{"formula": "tetragonal barium indium oxide Ba2In2O5", "sg": "P4/mmm", "xc": "LDA", "remark": "doubtful: the gap is so narrow that the bands may be inverted", "hole effective mass (harmonic mean over directions) [m_e]": 0.725}
{"formula": "tetragonal CaPbO2S", "sg": "P4mm", "xc": "PBEsol", "mean atomic volume [Å3/atom]": 18.4}
{"formula": "monoclinic BiSb3S4Te2", "sg": "Cm", "case": "-1% uniaxial strain along [010]", "xc": "r2SCAN+D3(BJ)", "mean atomic volume [Å3/atom]": 27.4}
{"formula": "Pb2AlTaO6", "sg": "Fm-3m", "xc": "SevenNet-l3i5 (machine-learned potential)", "remark": "without LO-TO splitting", "highest Γ-point phonon frequency [1/cm]": 803}
{"formula": "MgV4AlC2", "sg": "P-6m2", "xc": "r2SCAN+SOC", "theoretical band-gap energy [eV]": 0.00}
{"formula": "Y2Pt2Te", "sg": "P-6m2", "case": "on the lattice of Y2Ni2Te", "xc": "r2SCAN", "density of states within about 0.2 eV of the Fermi energy [states/eV per atom]": 0.443, "ħω_p,ab [eV]": 1.806, "Drude plasma frequency for light polarized along c [eV]": 0.846, "bulk resistivity × MFP, directional mean [10⁻¹⁶ Ω m²]": 69.70, "(ρλ)_ab [10⁻¹⁶ Ω m²]": 54.26, "product of resistivity and electron mean free path along the c direction [10⁻¹⁶ Ω m²]": 161.8}
{"formula": "trigonal Pd3MgCu2 intermetallic", "sg": "P-3m1", "xc": "EAM (force field)", "remark": "doubtful: it relaxed to a cell whose proportions differ from the given one's by over 8%", "minimum optical phonon frequency ω_min at the Γ point (imaginary modes negative) [1/cm]": 36.15}
{"formula": "MgZrCo", "sg": "Cmcm", "case": "at 9 GPa", "xc": "vdW-DF3-opt1", "mean atomic volume [Å3/atom]": 16.4}